First-principles data

crystal, space group, case, theory, remark, result
monoclinic YScAlN3, "Cm, monoclinic", [010] axis strained uniaxially by +2%, r²SCAN, -, volume 11.6 A^3/atom
copper diiodide, -, ultrathin sheet, r²SCAN, -, work function Φ 5.97 eV
monoclinic MnNi3F8, "P2/m, monoclinic", -, PBEsol, -, E_form -1.82 eV atom⁻¹
hexagonal Zr6BSnSi, "P-62m, hexagonal", -, LDA, doubtful, average DOS within approximately ±0.4 eV of the Fermi level 0.744 states/eV per atom